Calculated properties

* methylated amorphous SiO2 with 2.8 Si-CH3/nm² and 1.4 OH/nm² (model of SiOCH), reaction O-H* + Ru(EtCp)(dmpd) → O-Ru(dmpd)* + EtCpH (Ru(EtCp)(dmpd) = (2,4-dimethylpentadienyl)(ethylcyclopentadienyl)ruthenium), 1.45 nm² supercell, gas pressure 10 Pa: transition-state theory on ωB97M-V//r2SCAN+rVV10 (remark: r2SCAN+rVV10 missed its lab check on sticking probabilities; one patch of a glass that a learned potential made; the slab may have a lower form; with estimated vibrations) log10(k/s⁻¹) from the adsorbed state at 250 °C -7.4
* bare (110) face of molybdenum, reaction [C4H9S]* + MoOF4 → F* + [C4H9S]MoOF3* at a full inhibitor layer of butanethiol (bound by BuSH → C4H9S* + ½ H2; 5.9 per nm²), 1.54 nm² supercell, gas pressure 10 Pa: transition-state theory on optB88-vdW//r2SCAN+rVV10 (remark: not checked against measurements; from a constrained structure, not a true saddle; the adsorbed precursor is ionized, so this holds only at about one per cell; the top may be a constrained point on the way into the layer; with estimated vibrations) log10(k/s⁻¹) from the adsorbed state at 400 °C 1.3